Calculated properties

According to DFT-PBE, tetragonal V4Si3Sb5 (space group P-4m2) has a calculated gap between filled and empty bands at the mesh's k-points, which can be wider than the band gap (0 if under 0.1 eV) of 0.00 eV.

According to Tersoff (force field), orthorhombic GeSi7 (space group Cmm2) (remark: without LO-TO splitting) has a highest zone-center phonon frequency of 568 cm⁻¹.